DFT results

Within PBEsol, CdMgGa4O8 (space group F-43m) is found to have an a of 8.511 angstrom, a D_calc of 5.857 g cm⁻³, an average nearest-neighbor distance of 2.009 angstrom, a min. O–1NN distance of 1.993 angstrom and a longest O–neighbour distance in the first coordination sphere of 2.104 angstrom.